Calculated properties

crystal, symmetry, case, theory, "S (300 K, doping 1e+18 cm⁻³) [μV K⁻¹]", "S (300 K, doping 1e+19 cm⁻³) [μV K⁻¹]", "S (300 K, doping 1e+20 cm⁻³) [μV K⁻¹]", "S (300 K, doping 1e+21 cm⁻³) [μV K⁻¹]"
Zr2Ni2InSb, I-42d, electrons, HSE06 with spin–orbit coupling, -523, -328, -151, -35